Calculated properties

elementary step CH2NH2* + * → CH2* + NH2* on Al-terminated Ni2Al3(10-11) / harmonic transition-state theory on rev-vdW-DF2 (remark: this method missed its lab check on barriers) / log10(k_f/s⁻¹) at 200 °C: 0.7 / log10(k_f/s⁻¹) at 300 °C: 3.1 / log10(k_f/s⁻¹) at 400 °C: 4.8 / log10 of the site-normalized backward rate constant in s⁻¹ at unit coverages, 300 °C: -7.5